Tl5RbBr6 in C2/m, No. 12 / r²SCAN+rVV10 / electron density of states mass 0.69 m_e / effective density of conduction states at 300 K 1.4e+19 per cm³ / distance to the next conduction band 0.66 eV / hole mass 0.77 m_e / hole density of states mass 1.7 m_e / effective density of valence states at 300 K 5.8e+19 per cm³
Ba3TiNb2O9 in P-3m1 / HSE06 hybrid DFT / theoretical band gap 0.00 eV
Mo8WNb2 in C2/m, No. 12 / r2SCAN meta-GGA / mean Bader basin volume (Nb) 15.0 Å³ / mean Bader basin volume (W) 16.9 Å³ / mean Bader basin volume (Mo) 16.2 Å³
Mg2FeCoGe2 in Ibam / r2SCAN meta-GGA / net moment 0.16 μB/atom
PtSr2P3 in Fmmm, No. 69 / r2SCAN meta-GGA / unscreened plasma energy of free electrons 3.20 eV / least unscreened plasma energy over polarisations 1.60 eV / lowest plasmon 13.66 eV / sunlight absorbed by an opaque piece 59 % / daylight through a 10 nm film 32 % / width of hyperbolic range 0.12 eV
In2Pt3As in Cmcm, No. 63 / r2SCAN meta-GGA / states at Fermi level with spin-orbit coupling 0.35 per eV per atom
V2CuF12 in P-1, No. 2 / r²SCAN+rVV10 / electron mass within layers 12 m_e / electron density of states mass 11 m_e / effective density of conduction states at 300 K 9.7e+20 per cm³ / distance to the next conduction band of its spin 0.08 eV / distance to the conduction bottom of the other spin 0.15 eV / hole mass 36 m_e
GaMn2S4 in Fd-3m, No. 227 / r2SCAN meta-GGA / bulk modulus 84 GPa
PdIr3La2Sb4 in P-4m2, No. 115 / r2SCAN meta-GGA / states at Fermi level with spin-orbit coupling 0.61 per eV per atom
Ga5Zn2 in C2/c, No. 15 / r2SCAN meta-GGA / states at the Fermi level 0.31 per eV per atom
Zn3CuLa2Ge4 in P-4m2, No. 115 / r2SCAN meta-GGA / interband ε2 (0.5 eV) 27 / interband ε2 (0.75 eV) 32 / interband ε2 (1 eV) 28 / interband ε2 (1.25 eV) 30 / interband ε2 (1.5 eV) 29 / interband ε2 (2 eV) 25
BaCuSb2 in P4/nmm, 121Sb Mössbauer spectrum / r²SCAN+rVV10 / mean isomer shift against InSb -0.31 mm/s
GaTlP2S7 in C2, No. 5 / HSE06 hybrid DFT / theoretical band gap 2.88 eV
Cu3Bi4SrO12 in Im-3, No. 204 / r²SCAN+U / nearest neighbours (Cu–O) 1.98 Å / nearest neighbours (Bi–O) 2.22 Å / nearest neighbours (Sr–O) 2.88 Å
PtNi8Ca3 in R-3m, No. 166 / r2SCAN meta-GGA / sizes of spin moments (with spin-orbit coupling, Ni) 0.51 μB / net spin moment (with spin-orbit coupling) 3.40 μB per formula unit
PtRu2V in P4/mmm, No. 123 / r2SCAN meta-GGA / reflectance (450 nm) 71 % / reflectance (550 nm) 72 % / reflectance (633 nm) 69 % / reflectance (650 nm) 68 %
UO2Cl2 in Pnma, No. 62 / r²SCAN shifted to the HSE06 gap / refractive index at long wavelengths 1.98 / electronic permittivity 3.90 / refractive index at 589 nm 2.07 / birefringence at long wavelengths 0.175 / birefringence at 589 nm 0.262 / Abbe number 12
C7H3Cl2NO4 in P-1, No. 2 / r²SCAN+rVV10 / hole mass (at 16° from a) 1.5 m_e / hole mass (at 16° from the normal to the ab plane) 2.7 m_e / hole mass (at 6° from the normal to the ac plane) 19 m_e
pyrochlore Ti2La2O7 in Fd-3m, No. 227 / HSE06 hybrid DFT / theoretical least direct gap 4.43 eV / theoretical band gap with spin-orbit coupling 4.42 eV; vs measured: Ti2La2O7 (monoclinic perovskite, P21): band gap 3.8 eV
TiPbLiF6 in Cc, No. 9 / HSE06 hybrid DFT / theoretical band gap 3.29 eV
RhIrP6 in C2/m / r2SCAN meta-GGA / nearest neighbours (P–P) 2.24 Å / nearest neighbours (Ir–P) 2.35 Å / nearest neighbours (Rh–P) 2.35 Å
Zn2Pd3Hf2 in C2/m, No. 12 / r2SCAN meta-GGA / states at the Fermi level 0.41 per eV per atom
CdHgGeSe4 in I-4, No. 82 / r²SCAN+rVV10 / hole mass (in the ab plane) 0.68 m_e / hole mass (along c) 0.72 m_e
RhTiSi in P-62m, No. 189 / r2SCAN meta-GGA / nearest neighbours (Rh–Si) 2.39 Å / nearest neighbours (Ti–Si) 2.65 Å